DFT results

Crystal, Symmetry, System, Theory, Remark, Result, experiment
gas-phase reaction Cu(acac)(PH3) → Cu(acac) + PH3, -, acac: acetylacetonato, a collision-limit estimate on PBE0-D3(BJ), not checked against measurements, log10 of an upper bound on the high-pressure rate constant in s⁻¹ at 200 °C 1.8; log10 of an upper bound on the high-pressure rate constant in s⁻¹ at 300 °C 4.5; log10 of an upper bound on the high-pressure rate constant in s⁻¹ at 400 °C 6.4, -
transition state for the gas-phase protolysis reaction Nb(CH3O)5 + HCl → Nb(CH3O)4Cl + CH3OH, -, singlet path, ωB97X-D3(BJ), -, imag. freq. (abs. value) 21 cm-1; sum of Hirshfeld charges on the atoms of the first reactant 0.35 e, -
Sb2 Te3, -, "primary knock-on tellurium atom, tetradymite structure, bonded to 6 Sb, 140-atom cell at 0 K, at r2SCAN+rVV10's lattice, kicked along [0.09 0.91 -1 -0.23], 41° from pointing at a bonded neighbour, on a line that passes 0.9 Å from the Te atom 4.3 Å ahead, one trajectory after a recoil of 17.2 eV", r²SCAN molecular dynamics, -, ΔE_pot at 885.48 fs (relative to the pristine crystal) 7.66 eV; ΔE_pot at 1320.48 fs (relative to the pristine crystal) 6.10 eV, -
the gas-phase abstraction ReCl5 + CH3 → ReCl4 + CH3Cl, -, -, ωB97X-D3(BJ), -, "activation entropy relative to infinitely separated reactants at 298 K and 1 bar, quartet path -107.3 J/(mol K); zero-point vibrational energy contribution to the activation enthalpy from separated reactants, quartet path 7.2 kJ mol⁻¹", -
TiSi2, Cmcm, "(010) surface, C49 structure, axes a < c < b, 20.3 Å slab, relaxed in the 1×1 cell, cut between atomic planes 1.57 Å apart, with Si outermost on both sides", r2SCAN, -, work function 4.2 eV, TiSi2 (Fddd): work function = 4 eV
InGaZnO4 (R3m) with Ta on 11.1% of the Ga sites (1.4×10²¹ cm⁻³), -, "crystal with Ga and Zn in separate layers, periodic array of neutral dopants, at the undoped r2SCAN lattice, site symmetry m, no spin-orbit coupling", LAK on r²SCAN geometries, "not checked against measurements; another form is close in energy, and other methods may prefer it", number of free electrons per dopant atom 2, -
otherwise H-passivated Ge(001)-2×1 surface, -, "reaction PH2* + H* → PH* + H2(g) (elimination from an adsorbed fragment; the group's H leaves with the other site's H) at the two atoms of one dimer (Ge-PH2 and Ge-H), 2.56 nm² cell", r²SCAN+rVV10, -, d(H–H) at the TS (bond formed) 0.77 Å; transition-state interatomic distance of the P–H bond broken in the reaction 2.36 Å; transition-state interatomic distance of the Ge–H bond broken in the reaction 2.47 Å; lower bound on the imaginary mode frequency at the first-order saddle point 272 cm-1, -
"HI_ads → H_ads + I_ads on I-precovered Mo(321), with 6.3 × 10^14 I atoms/cm² already on the surface", -, 1.11 nm² cell, harmonic transition-state theory on rev-vdW-DF2, this method missed its lab check on clean surfaces' barriers, "log10 of the reverse rate coefficient in s⁻¹ per surface site at 300 °C, for unit coverages of the reacting species -2.8", -
amorphous In-Zn-O with In:Zn = 2:1, -, "O atom (bonded to 2 In and 2 Zn at 1.95 to 2.14 Å), defect-free, quenched sample 8", LAK on r²SCAN geometries, such values missed their lab check; a learned potential made the glass, oxygen-17 quadrupolar coupling C_Q 1.32 MHz, -
Co1 Si2, Fm-3m, "Zn dopant on a Si site (ZnSi), rich limits set by the pure elements or spontaneous vacancies, ignoring other compounds", PBEsol on r²SCAN geometries, not checked against measurements, "solution energy of Zn under Co-rich conditions, relative to bulk Zn 0.58 eV; solution energy of Zn under Si-rich conditions, relative to bulk Zn 1.45 eV", -
monoclinic ZrO2, P21/c, "F on O's site next to Y on Zr's site, charge -1, spin 1/2, on the O site with 3 Zr at a mean 2.09 Å, about C1 symmetry, nucleus: Zr with 7 O at 2.05 to 2.30 Å, 3.31 Å from the atom with the most spin", r²SCAN on HSE06 geometries, -, atomic spin population (Voronoi partitioning) 0.064 electrons, -
Co(CO)3(NO) adsorbed on the (100) face of CoSi terminated by both cobalt and silicon and already bearing 13.7 silicon adatoms per square nanometer, -, 1.17 nm² cell, rev-vdW-DF2, this method missed its lab check on clean surfaces; an adsorbed state may be short-lived, binding energy to the surface (negative if bound) -1.74 eV, -
"Br + Ga(CH3)3 → HBr + Ga(CH2)(CH3)2 (abstraction, gas phase)", -, -, transition-state theory with Eckart tunneling on PW6B95-D3(BJ)//ωB97X-D3(BJ), the pair may be trapped as a complex, log10(k_∞/cm³ molecule⁻¹ s⁻¹) at 100 °C -16.8; log10(k_∞/cm³ molecule⁻¹ s⁻¹) at 200 °C -15.5; log10(k_∞/cm³ molecule⁻¹ s⁻¹) at 300 °C -14.6; log10(k_∞/cm³ molecule⁻¹ s⁻¹) at 400 °C -13.9, -
elementary step Hf(NH3)Cl2* → Hf(NH3)Cl* + Cl* at the Hf/N-terminated (100) surface of HfN, -, -, harmonic transition-state theory on r²SCAN+rVV10//rev-vdW-DF2, the same calculation in rev-vdW-DF2 missed its lab check on barriers; a lower minimum than the products' lies just after the saddle, "log10 of the reverse rate coefficient in s⁻¹ per surface site at 300 °C, for unit coverages of the reacting species 9.5", -
CH3* → CH2* + H* on the Al-terminated Ni2Al3(10-11) surface, -, -, optB88-vdW//rev-vdW-DF2, the same calculation in rev-vdW-DF2 missed its lab check, energy barrier for the surface reaction from the adsorbed initial state 1.49 eV, -
W, Im-3m, "randomly distributed substitutional Ni on W sites, 12.0 per 100 lattice sites", PBEsol, -, ρ_calc 18.7 g/cc; relative volume difference from the pristine crystal with the same number of sites (uncertain by 0.5 percentage points or more) -3.3 %, -
Hf1 O4 Si1, I4_1/amd, Pt interstitial (Pt_i), DD-RSH-CAM, -, "nearest-neighbour Pt–Si distance, charge state -4 2.32 Å", -
bare β-Ga2O3(010), -, "ordered monolayer of the sulfonic acid C4H10O3S (R-SO3H → RSO3* + H*, R = butyl, H* on a surface anion), 1.46 molecules per nm², 1 per cell", rev-vdW-DF2, this kind of calculation missed its lab check; such changes were mostly too negative, "change in work function after coating, taken as the vacuum-level step with band bending neglected -0.56 eV", -
wurtzite AlN, P63mc, "Be on Al's site next to a vacancy of Al, in its lowest form at each charge", HSE06, the spin is unsure; not checked against measurements, "algebraically smallest eigenvalue of P_ij, the elastic dipole tensor, in the 0 charge state (positive if the crystal expands) 1.4 eV; middle principal value of the elastic dipole tensor P_ij at q = 0 (positive = expands the crystal) 1.5 eV; highest principal component of the elastic dipole tensor, P_max (charge state 0, positive for expansion of the host) 4.6 eV", -
α-AlF3(01-12) at its fivefold site, -, "ligand transfer F* + AlH(CH3)2 → H* + AlF(CH3)2, which hands H to a top Al atom (originally bonded to 5 F), 1.92 nm² cell", r²SCAN+rVV10, the saddle may be that of another motion, Bader charge of the reacting F at the TS -0.87 e; Bader charge of the reacting H at the TS -0.77 e, -
LaCl3 surface with (10-10) orientation, -, "top La atom (originally bonded to 8 Cl) carrying 2 I (the surface has 2 Cl fewer), 1.96 nm² cell", r²SCAN+rVV10, -, "q_Bader(La) 2.07 e; sum of the Bader charges of the ligands -1.23 e; Δz(La), outward positive 0.03 Å; smallest bond length linking the lanthanum atom to the surface 2.91 Å; residual coordination number of the La atom to the surface 6", -
amorphous Ga-Zn-O with Ga:Zn = 1:5, -, "Zn atom (bonded to 3 O and 1 H; to 4 O without the defect; 1.59 Å from the defect) at an O vacancy holding two H (charge 0; as two H on metals; the missing O was bonded to 4 Zn; nearest metals Zn at 1.6 Å, Zn at 2.1 Å, Zn at 2.1 Å, Zn at 2.7 Å and Zn at 3.5 Å)", r2SCAN, not checked against measurements; a learned potential made the glass; includes a lasting rearrangement of the glass; with the core hole its sign may differ, Zn 1s BE shift (initial state only) vs. mean Zn BE of the defect-free film 0.70 eV; initial-state Zn 1s core-level binding energy shift relative to the same atom in the defect-free structure 0.56 eV, -
Mg1 O1, Fm-3m, "B–N complex (BMg–NO), charge -1, spin 1/2, about Cs symmetry, nucleus: B with 1 N at 1.42 Å, 1 O at 1.50 Å and 1 Mg at 2.38 Å, part of the defect and with the most spin", r²SCAN on HSE06 geometries, this charge is never the stable one, ¹¹B quadrupolar coupling constant C_Q 3.48 MHz; atomic spin population (Voronoi partitioning) 0.666 electrons, -
organosilicate glass (SiCOH) with one methyl group to three Si (modelled as Si30C10O55H30), -, "reaction Si-O + HBr → Si-Br + H-O of one molecule with one Si-O bond, at one 1.63 Å bond picked for a low product, with the attacked Si bonded to 3 O and 1 C, and the leaving O to 2 Si at an angle of 151° to the bond", r²SCAN+rVV10, the glass is a bond-switching model, zero-point shift in the energy of the molecular precursor state at the bond (free gas and empty glass as reference) 0.05 eV; ZPE correction to the reaction energy (from the gas-phase molecule and pristine glass) 0.13 eV, -
ordered Sc0.125Al0.875N, Cm, "Pd dopant on an Al site (PdAl), an ordered alloy, on the 2a site with 4 N neighbours at a mean 1.91 Å, with the pure elements as reservoirs", rev-vdW-DF2 with HSE06 band edges, not checked against measurements, formation energy ΔE_f with the Fermi level at the center of the bandgap 6.67 eV; stable charge state q at midgap E_F -1 e, -
C diffusion along the coincidence interface of Cu(111) with two sheets of 2H-MoS2, -, "matched at 19:12 surface cells, rotated by 6.6°, MoS2 strained by -0.2% and -0.2%", RPBE+D4, the same calculation in r2SCAN missed its lab check; an idealized interface, "Arrhenius activation energy for diffusion along [-101], including any point-defect formation term 0.94 eV; Arrhenius activation energy for diffusion along [1-21], including any point-defect formation term 0.94 eV; activation energy difference relative to bulk diffusion, along the easiest direction -0.29 eV; Q_gb − Q_v + E_seg (minimum over directions, E_seg < 0 for segregation) -0.50 eV", -
"freestanding HfO2 membrane with (112) faces and 8 cation layers, derived from the tetragonal P42/nmc polymorph", -, "indexed on a 3.6 × 3.6 × 5.2 Å cell, with 3 NH3 taken up on each face per 36 Å² cell", LDA on r²SCAN+rVV10 geometries, "not checked against measurements; the film left that phase as it relaxed, and what it became depends on the search; the bare film is only metastable", [E(slab + n NH3) − E(bare slab) − n E(NH3)]/n -1.652 eV, -
Rh1 Si1, Pnma, "interstitial vanadium diffusion, axes b < a < c", optB86b-vdW on r²SCAN geometries, not checked against measurements, E_m along [010] 0.88 eV; migration barrier within the (100) plane 0.88 eV; barrier to long-range 3D migration 1.24 eV; dissolution energy of V at the rate-limiting saddle point (reference: bulk vanadium) 3.82 eV, -
"GaN(10-10), with one NH2 on each top Ga and one H on each top N", -, "etch step *NH + HF(g) → F (held as an anion, near the surface but with no covalent bond to it) + *NH-H (HF splitting its H-F bond), 0.99 nm² cell", HSE06-D3(BJ)//r²SCAN+rVV10, not checked against measurements, initial-state adsorption energy E_ad (negative for binding) -0.58 eV, -
ferroelectric LiTaO3, R3c, Co on Ta's site, r2SCAN, -, "nearest-neighbour Co–O distance, charge state -1 1.85 Å; magnitude of the Co displacement from its lattice site for defect charge -1 0.03 Å; nearest-neighbour Co–O distance, charge state -3 2.00 Å; magnitude of the Co displacement from its lattice site for defect charge -3 0.01 Å", -
Al(CH3)2Cl adsorbed on Al-terminated Al3Ta(110) precovered with 8.6 CH3O per nm², -, 1.4 nm² cell, RPBE//rev-vdW-DF2, the same calculation in rev-vdW-DF2 missed its lab check on clean surfaces; an adsorbed state may be short-lived; the layer has a lower arrangement that the search missed, binding energy to the surface (negative if bound) 0.22 eV, -
"ZnTe:Cl (F-43m, N_Cl = 5.6×10²⁰ cm⁻³, 3.12% of Te sites)", -, "periodic array of neutral dopants, at the undoped r2SCAN+rVV10 lattice, no spin-orbit coupling", TASK on r²SCAN geometries, not checked against measurements, change in energy on doping of the lowest level arising from the conduction band edge splitting -0.361 eV; spectral weight carried by the lowest level arising from the conduction-band-edge splitting 58 %; dopant-induced shift of the second-lowest CBM sublevel 0.104 eV; spectral weight carried by the second-lowest level arising from the conduction-band-edge splitting 37 %, -